Computed values

## Ir (fcc) sigma-9 (114)[1-10] symmetric tilt boundary containing F, Ir-site substitution, d = 2.5 Å from the GB plane, GB area per solute 1.25 nm²
r²SCAN results
remark: this method missed its lab check
E<sub>seg</sub> relative to a substitutional site in bulk Ir (negative if bound): -1.30 eV

## gas-phase reaction MoCp2H2 + NH3 → MoCpH2(NH2) + CpH
PBE0-D3(BJ) results
remark: not checked against measurements; a ground state's spin is unsure
298 K reaction enthalpy: 219.8 kJ mol⁻¹
ΔS<sub>rxn</sub> at 298 K and 1 bar: 63 J/(mol K)